Computed values

1. indium gallium zinc oxide (ZnInGaO4) [R3m], indium-site beryllium (Be(In)), ordered configuration, -1 charge state, Be displaced from the lattice site on relaxation, carrier scattering excluded, isotropic average: PBEsol (partly with r2SCAN force constants) + T-matrix and Boltzmann transport (remark: the same calculation in r2SCAN missed its lab check on dopants that give free carriers; the defect's scattering is probably a little low; the real, disordered material conducts heat much less well) defect density required to reduce the lattice thermal conductivity by 10% at 300 K 4.3e+19 per cm³, defect density required to reduce the lattice thermal conductivity by 50% at 300 K 8.3e+20 per cm³
2. gaseous MoHCl2⁻, quintet, anion of: dichlorohydridomolybdenum: ωB97X-D3(BJ) harmonic frequency 1 of 6 (lowest to highest) 82 1/cm, harmonic frequency 2 of 6 (lowest to highest) 165 1/cm, harmonic frequency 3 of 6 (lowest to highest) 285 1/cm, harmonic frequency 4 of 6 (lowest to highest) 295 1/cm, harmonic frequency 5 of 6 (lowest to highest) 329 1/cm, harmonic frequency 6 of 6 (lowest to highest) 1773 1/cm
3. MoOCl4 on the (0001) face of low-quartz SiO2 bearing 9.7 geminal silanol groups per nm², non-dissociative adsorption, θ = 0.70 nm⁻²: CCSD(T)-corrected RPA+rSE//r2SCAN+rVV10 (remark: not checked against measurements) Ead (negative values indicate attraction to the surface) -0.74 eV
4. gas-phase ion-pair formation e⁻ + InHEt → InEt⁺ + H⁻ + e⁻: B2GP-PLYP-D3(BJ)//ωB97X-D3(BJ) (remark: not checked against measurements) reaction threshold energy from thermochemistry at 0 K 7.67 eV
5. bare Mo(110), reaction MoCl5 → MoCl4* + Cl* at a full inhibitor layer of N,N-dimethylaniline (bound by PhNMe2 → C8H10N* + ½ H2; 2.0 per nm²), less one molecule per cell,, 1.54 nm² cell, gas at 10 Pa: transition-state theory on r2SCAN+rVV10 (remark: not checked against measurements; an upper limit; with estimated vibrations) lg of the reactive collision probability at the surface at 400 °C 0.0
6. tetragonal perovskite BTO, barium-site copper (Cu(Ba)): HSE06 (remark: the perfect host is probably unstable at 0 K; less sure for a partly filled d or f shell; the host's gap is unsure; this method missed its lab check) trap level Et − Ev (0/+) 1.07 eV, trap depth Ec − Et (0/+) 2.30 eV, trap level Et − Ev (-/0) 2.74 eV, trap depth Ec − Et (-/0) 0.62 eV
7. C2H4(ads) → CH2CH(ads) + H(ads) on Al-terminated γ-TiAl(110): RPBE//rev-vdW-DF2 ETS − E(gas-phase reactant) 0.97 eV
8. amorphous Ga2O3, O atom (bonded to 3 Ga; 2.66 Å from the defect) at interstitial H (charge -1; as H on metal; nearest metals Ga at 1.5 Å, Ga at 2.9 Å, Ga at 2.9 Å, Ga at 3.0 Å and Ga at 3.0 Å): LAK on r2SCAN geometries (remark: such values missed their lab check; a learned potential made the glass; usually not the lowest form at this charge; includes a lasting rearrangement of the glass) ¹⁷O C_Q -4.95 MHz
9. gas-phase reaction GeMe3(iPr-amd) → GeMe3 + iPr-amd, iPr-amd: N,N'-diisopropylacetamidinato: a collision-limit estimate on ωB97M(2)//PBE0-D3(BJ) (remark: not checked against measurements) log10 of an upper bound on the high-pressure rate constant in s⁻¹ at 200 °C -15.3, log10 of an upper bound on the high-pressure rate constant in s⁻¹ at 300 °C -9.0, log10 of an upper bound on the high-pressure rate constant in s⁻¹ at 400 °C -4.6
10. Xe–Xe pair (neutral atoms, isolated), lowest state found, referenced to the free atoms: scalar-relativistic r2SCAN (remark: this method missed its lab check on noble gases' repulsion below 80 eV) interaction energy at a separation of 3.75 Å 0.071 eV, interaction energy at a separation of 4 Å 0.019 eV
11. 2H-molybdenum ditelluride [P6_3/mmc], fluorine interstitial (F(i)): r2SCAN+rVV10 net atomic charge of F from Bader analysis, defect charge state +1 -0.73 e, net atomic charge of F from Bader analysis, defect charge state -1 -0.81 e
12. monoclinic zirconium dioxide, hydrogen interstitial (H(i)), energetically preferred configuration in each charge state: HSE06 (remark: not checked against measurements) V_rel (q = +1, EF = VBM) 0.9 Å^3, relaxation volume in charge state +1 with the Fermi level at the conduction band minimum 0.3 Å^3, ∂E^f/∂ε_biax, (001) plane, tensile ε > 0, q = +1, EF = VBM -24 meV/%, first derivative of the defect formation energy with respect to tensile strain, [100] uniaxial stress, q = +1, Fermi level pinned at the top of the valence band 21 meV/%
13. α-Al2O3 [R-3c], F on O's site next to interstitial H, in its lowest form at each charge: HSE06 (remark: it may have changed its form; not checked against measurements) E_form(ε_biax = -2%) − E_form(ε_biax = 0), (001) plane, q = 0 162 meV, E_form(ε_biax = +2%) − E_form(ε_biax = 0), (001) plane, q = 0 -496 meV
14. clean Cu(111), reaction SiMe(NMe2)3 → SiMe(NMe2)2* + NMe2* (SiMe(NMe2)3 = tris(dimethylamino)(methyl)silane), slab cell with a surface area of 0.88 nm²: r2SCAN+rVV10 (remark: crowded by its periodic images) Bader charge of the reacting Cu atom at the transition state 0.04 e, Bader charge of the reacting Si atom at the transition state 2.53 e, Bader charge of the reacting N atom at the transition state -1.20 e
15. antipolar orthorhombic (Pbca) HfO2 with Ce on 6.25% of the cation sites, with the dopants filling adjacent cation planes in turn, normal to the polar phase's c axis, Hf30Ce2O64 supercell, zero stress: PBEsol smallest pseudocubic lattice constant 5.023 Å, pseudocubic lattice parameter bpc, with apc ≤ bpc ≤ cpc 5.071 Å, longest edge of the pseudocubic cell 5.236 Å
16. short-circuited Mo(111)/ZrO2(111)/Mo(111) capacitor with the film in the ferroelectric Pca2_1 phase, ferroelectric thickness 6 cation layers, mismatch strain applied to the bcc Mo metal, abrupt junctions, one domain, P referred to centrosymmetric cubic fluorite: r2SCAN+rVV10 (remark: the same calculation in HSE06 missed its lab check; the electrode is strained by up to 6.8%) electron barrier Φe at the interface with negative bound polarization charge 0.75 eV, electron injection barrier at the electrode to which the polarization points 1.11 eV, hole injection barrier at the electrode from which the polarization points away 3.65 eV, φBp at the interface where P points from the film into the electrode 3.30 eV
17. amorphous mixed oxide of indium, gallium and zinc in the atomic proportions 2:1:1, H atom (of a hydroxyl; nearest O at 0.977 and 2.16 Å; its O has In at 2.20 Å (which has 5 O), Zn at 2.27 Å (4 O), In at 2.49 Å (6 O)) at interstitial H (charge +1; as a hydroxyl; nearest metals Zn at 2.6 Å, In at 2.6 Å, In at 2.6 Å, Zn at 3.0 Å and Ga at 3.0 Å): LAK on r2SCAN geometries (remark: such values missed their lab check, which had only other elements; a learned potential made the glass) nuclear quadrupole coupling constant C_Q of ²H 0.267 MHz, asymmetry parameter of the nuclear quadrupole interaction 0.08
18. otherwise H-covered Si0.5Ge0.5(001)-2×1, strained to the lattice of Si (−2.0%), reaction Ge2H6(g) → GeH3* + GeH3* (dissociative adsorption; GeH3 goes to the Si atom and GeH3 to the Ge atom) at the two atoms of one dimer (bare Si and bare Ge), 2.36 nm² cell: HSE06-D3(BJ)//r2SCAN+rVV10 with a ωB97M-V cluster correction (remark: not checked against measurements; one random arrangement of the alloy) adsorption energy of the reactant before it reacts (negative values mean binding) -0.74 eV
19. bilayer of GaSe-type In2SSe (Se-In-In-S from the bottom) on InSe in AbbA BaaB stacking, anion positions in capital letters, lowest plane first, strained to remove the lattice mismatch: r2SCAN+rVV10 (remark: not checked against measurements) E_VBM − E_vac (top-side vacuum, k at 0.19 of Γ→K) -6.195 eV, contribution of layer 1 from the bottom to the valence band maximum 49 %, contribution of layer 2 from the bottom to the valence band maximum 51 %, zone-center conduction-band minimum (CBM) measured from the upper-surface vacuum level -4.604 eV, layer-projected weight of the conduction band minimum (CBM) on layer 1 from the bottom 34 %, layer-projected weight of the conduction band minimum (CBM) on layer 2 from the bottom 66 %
20. clean (-111) surface of monoclinic HfO2, ordered monolayer of the thiol C10H5F17S (R-SH → RS* + H*, R = 1H,1H,2H,2H-perfluorodecyl, H* on a surface anion), molecules packed at 2.29 per nm², 1 to a cell: BEEF-vdW on rev-vdW-DF2 geometries (remark: this kind of calculation missed its lab check; such changes were mostly too negative) Φ_coated − Φ_uncoated (step in E_vac at zero band bending) -0.32 eV
21. Al(hfac)I adsorbed on Al-terminated θ-CuAl2(001), hfac: hexafluoroacetylacetonate: rev-vdW-DF2 minimum adsorbate–surface O–Al distance 1.87 Å, minimum adsorbate–surface C–Al distance 2.11 Å, d_Al–I of the adsorbed species 2.49 Å, d_Al–O of the adsorbed species 1.85 Å, d_max(Al-C) within the adsorbate 2.46 Å, d_O–C of the adsorbed species 1.53 Å
22. the reaction TiI4(g) + 4/3 SiH3N(CH3)2(g) → TiSi(s) + 1/3 SiI4(g) + 4/3 HN(CH3)2(g) + 8/3 HI(g): CCSD(T) with measured sublimation enthalpies and rev-vdW-DF2's formation energy of the solid enthalpy of reaction at 298 K 1.80 eV
23. gaseous TiCp(OH)3: PBE0-D3(BJ) closest Ti-C separation between the central atom and its ligands 2.378 Å, longest center-to-ligand Ti-C distance 2.384 Å, closest Ti-O separation between the central atom and its ligands 1.812 Å, longest center-to-ligand Ti-O distance 1.840 Å, IAO net atomic charge on the central titanium atom 1.49 e, q(Ti) of the central atom from Bader analysis 2.21 e
24. TiO + Cl⁻ channel of DEA to gaseous TiOCl: ωB97M-V//ωB97X-D3(BJ) (remark: not checked against measurements) reaction threshold energy from thermochemistry at 0 K 1.11 eV
25. gas-phase dissociative ionization e⁻ + Si(OH)2(OEt) → Si(OH)(OEt) + OH⁺ + 2 e⁻: ωB97M-V//ωB97X-D3(BJ) (remark: not checked against measurements) reaction threshold energy from thermochemistry at 0 K 16.19 eV
26. wurtzite AlN [P63mc], Mg on Al's site next to O on N's site, in its lowest form at each charge: HSE06 (remark: not checked against measurements) minimum principal component of the elastic dipole tensor for q = 0 (positive = expansive) 2.7 eV, P2 (q = 0), elastic dipole tensor eigenvalue with P1 ≤ P2 ≤ P3 (positive for expansion) 4.5 eV, elastic dipole tensor, max. principal value (q = 0, > 0 for expansion) 5.3 eV
27. gaseous GaMe2(OAc): PBE0-D3(BJ) magnitude of the dipole moment 0.63 D, orbital energy of the HOMO -7.80 eV, calculated E_LUMO − E_HOMO 7.51 eV, ZPE 324.2 kJ mol⁻¹, absolute entropy at 298 K (standard state) 425 J/(mol K), harmonic frequency of the mode with the highest IR intensity 1534 1/cm
28. monolayer MoS2 capped with amorphous SiO2, O atom (bonded to 1 H at 0.96 Å and 1 Si at 1.61 Å with an angle of 120°; 3.3 Å into the amorphous SiO2 from the interface) in a stack: HSE06 on HSE06+D3(BJ) geometries (remark: one small model of the interface) IAO partial charge on O in the ground state -0.86 e
29. freestanding Hf0.5Zr0.5O2 membrane with (001) faces and 2 cation layers, derived from the polar oIII polymorph (Pca2_1), spontaneous polarization along c, Hf/Zr/Hf/Zr plane sequence, 1 OH⁻/26 Å² added to the + face, 1 H⁺/26 Å² to the − face: HSE06 on r2SCAN+rVV10 geometries (remark: not checked against measurements; it may have no barrier to the lower form; sensitive to the arrangement of H; only metastable; the k-mesh can miss a band edge) electron affinity E_vac − EC (bulk EC, surface with positive bound polarization charge) 1.99 eV, χ (bulk CBM, P⁻ surface) 1.62 eV
30. aqueous cleavage of the Si-O bond of SiF3-OSO2OH (a cluster model of SiO2 in sulfuric acid) by HF, 3 extra explicit H2O, [etchant] = 1 M, associative pathway: PBE0-D3(BJ)/SMD//B3LYP-D4 (remark: this method missed its lab check; no saddle was found, so a constrained structure stands in for it) relative Gibbs energy of TS2 (Si-O cleavage and H transfer, 25 °C, separated reactants = 0) -54.4 kJ mol⁻¹
31. the reactant complex of the gas-phase reaction MoO2Br2 + Si(OCH3)(OSiH3)3 → MoO2(CH3O)Br + SiBr(OSiH3)3, singlet; second reactant: a molecular model of a methoxy group; surface modeled: silica: PBE0-D3(BJ)//ωB97X-D3(BJ) (remark: not checked against measurements) H(298 K) − ΣH(free reactants, 298 K) -44.3 kJ mol⁻¹
32. OH-terminated 4H-SiC(0001) (one OH per surface Si atom), band of the symmetric C-H stretch of CH3 bonded to Si (3 modes per cell) at the reacting site after the step O-H* + SiMe3(NMe2) → O-SiMe3* + HNMe2, A_cell = 1.0 nm²: PBEsol (remark: not checked against measurements; an idealized termination; the product may have lower forms) IR intensity per cell with the field normal to the surface 9.2 km/mol